amorphous Ga-Zn oxide (Ga:Zn = 5:1), Ga atom (bonded to 4 O; 3.39 Å from the defect) at interstitial H (charge -1; as H on metal; nearest metals Ga at 1.7 Å, Zn at 1.7 Å, Ga at 3.0 Å, Ga at 3.1 Å and Ga at 3.2 Å) by LAK on r2SCAN geometries (remark: such values missed their lab check; a learned potential made the glass; usually not the lowest form at this charge; includes a lasting rearrangement of the glass) → gallium-71 quadrupolar coupling C_Q -21.7 MHz